{"formula": "α-Al2O3", "sg": "#167", "case": "complex of magnesium at the aluminum position and an aluminum-site vacancy, charge -1, spin 1/2, about C1 symmetry, nucleus: O with 3 Al at 1.86 to 1.92 Å, with the most spin", "xc": "DD-PBE0 on HSE06 geometries", "remark": "the ground state is unsure", "isotropic ¹⁷O hyperfine coupling a [MHz]": -57.1, "axial ¹⁷O hyperfine coupling b (A∥ = a + 2b) [MHz]": -127, "quadrupole coupling eQVzz/h of ¹⁷O [MHz]": -13.9, "net spin on the atom (in its Voronoi cell) [electrons]": 0.822}
{"formula": "Co", "sg": "#194", "case": "cleavage along the (0001) plane", "xc": "DFT (PBEsol)", "remark": "this method missed its lab check; leaves out plastic flow and lattice trapping", "Griffith mode-I fracture toughness [MPa m^0.5]": 1.38}
{"formula": "C dangling bond with three Si neighbors and an added H atom near the polar 4H-SiC/SiO2 interface", "case": "d = 1.0 Å into 4H-SiC, interface 2: SiO2/C-face 4H-SiC(000-1)", "xc": "HSE06 hybrid DFT", "remark": "one site in one model; shallow levels aren't counted; a lower structure may be missing", "stable charge across the gap of 4H-SiC [e]": 0.00}
{"formula": "amorphous In-Ga-Zn oxide (In:Ga:Zn = 4:1:1)", "case": "O atom (bonded to 4 In at 2.10 to 2.40 Å), defect-free, quenched sample 3", "xc": "r2SCAN meta-GGA", "remark": "such values missed their lab check; a learned potential made the glass; the sign means little, as η is near 1", "quadrupole coupling C_Q of ¹⁷O [MHz]": -2.95, "field-gradient asymmetry η": 0.93}
{"formula": "ordered Sc0.125Al0.875N", "sg": "#8", "case": "tantalum at the aluminum position, ordered alloy, Wyckoff position 2a, coordinated by 4 N at an average distance of 1.91 Å", "xc": "DD-RSH-CAM", "distance from the Ta atom to its nearest neighbour, N (charge -1) [Å]": 2.07, "displacement of the Ta atom from the lattice site (charge -1) [Å]": 0.14, "distance from the Ta atom to its nearest neighbour, N (charge -2) [Å]": 1.93, "displacement of the Ta atom from the lattice site (charge -2) [Å]": 0.38}
{"formula": "ordered Hf0.5Zr0.5O2", "sg": "#7", "case": "complex of nitrogen at the oxygen position and an oxygen-site vacancy, polar orthorhombic phase, Hf and Zr in alternate (001) planes, charge +1, on the O site with 2 Hf at 2.04 to 2.13 Å and 1 Zr at 2.17 Å and the O site with 2 Hf at 2.13 to 2.25 Å and 2 Zr at 2.13 to 2.26 Å, atom: O with 2 Hf at 2.04 to 2.15 Å and 2 Zr at 2.20 to 2.33 Å, 4.3 Å from the defect", "xc": "r2SCAN meta-GGA", "Bader charge of O (ground state) [e]": -1.31, "change in the Bader charge of O (from the perfect crystal) [e]": 0.03}
{"formula": "SiC", "sg": "#186", "case": "cleavage along a (0001) plane decorated with H interstitials, 4H polytype, H coverage 24.4 nm⁻² (2 per primitive surface cell), charge-neutral cell, cleaved between atomic planes spaced 1.89 Å apart, one face Si-terminated and the other C-terminated", "xc": "r2SCAN meta-GGA", "remark": "the guests by themselves already part the crystal", "traction (at a rigid opening of 0.25 Å) [GPa]": 0.26, "traction (at a rigid opening of 0.45 Å) [GPa]": 0.33, "traction (at a rigid opening of 0.52 Å) [GPa]": 0.35, "traction (at a rigid opening of 0.65 Å) [GPa]": 0.33, "traction (at a rigid opening of 0.9 Å) [GPa]": 0.26, "traction (at a rigid opening of 1.4 Å) [GPa]": 0.22}
{"formula": "tetragonal perovskite TiBaO3", "case": "chromium at the barium position", "xc": "G0W0@r2SCAN + r2SCAN relaxation energies", "remark": "the perfect host is probably unstable at 0 K; less sure for a partly filled d or f shell; the host's gap is unsure; not converged with the cell's size; not checked against measurements", "transition level above valence band (+4/+3) [eV]": 0.20}
{"formula": "decomposition of HCHO* into HCO* and H* over the Mo/Si-terminated (110) facet of MoSi2 in its tetragonal phase", "xc": "harmonic transition-state theory on r2SCAN+rVV10//rev-vdW-DF2", "remark": "the same calculation in rev-vdW-DF2 missed its lab check on barriers", "log10 of the forward rate constant in s⁻¹ (200 °C)": 7.6, "log10 of the forward rate constant in s⁻¹ (300 °C)": 8.6, "log10 of the forward rate constant in s⁻¹ (400 °C)": 9.4, "log10 of the backward rate constant in s⁻¹ (300 °C, per site at unit coverages)": 8.1, "log10 of the reaction probability per collision from the gas (300 °C)": 0.0}
{"formula": "In–As bond cleavage in In(OH)2(H2O)-AsH2 (a cluster model of InAs) by HF in aqueous solution", "case": "pathway with the entering group first bound to the metal, at 1 M etchant with 3 more explicit waters", "xc": "DLPNO-CCSD(T)/CBS//B3LYP-D4 plus ωB97M-V/SMD solvation", "remark": "this method missed its lab check; includes the metal's uptake of water; the metal may hold too few waters", "Gibbs energy of the reactant complex relative to the separated reactants (25 °C) [kJ/mol]": -10.9, "Gibbs energy of the first intermediate relative to the separated reactants (with the bond whole and a new group other than water on the metal, 25 °C) [kJ/mol]": 11.1, "Gibbs energy of the second transition state relative to the separated reactants (3 H transfers, 25 °C) [kJ/mol]": 77.0, "Gibbs energy of the second intermediate relative to the separated reactants (with the bond whole and a new group other than water on the metal, 25 °C) [kJ/mol]": 20.9, "Gibbs energy of the third transition state relative to the separated reactants (In-As breaks, 25 °C) [kJ/mol]": 37.1, "Gibbs energy of the product complex relative to the separated reactants (25 °C) [kJ/mol]": 17.5}
{"formula": "La-doped, O-deficient tetragonal HfO2 (P42/nmc) with La on 6.25% of cation sites and compensating vacancies on 1.56% of O sites", "case": "coherent with the (111) plane of the polar phase at +1% biaxial strain, in its own most stable orientation, one SQS supercell (Hf30La2O63)", "xc": "r2SCAN meta-GGA", "remark": "not checked against measurements; the tetragonal cell is distorted, and is tetragonal only on average", "mean optical permittivity": 4.67}
{"formula": "otherwise hydrogen-covered germanium (110) face", "case": "loss peak (mostly the Ge-H stretch of GeH bonded to three Ge) in the infrared difference spectrum (after less before, reacting groups only, field normal to the surface, 20 cm-1 line width) of the step GeH4(g) → GeH3* + H* (at two bonded surface atoms (bare Ge and bare Ge)), cell area 1.4 nm²", "xc": "r2SCAN+rVV10", "remark": "not checked against measurements; this method's intensities are noisy on Si and Ge, and weak ones by twofold or more; the product may have lower forms", "infrared intensity lost (per cell, as that of one line of the same height) [km/mol]": 11}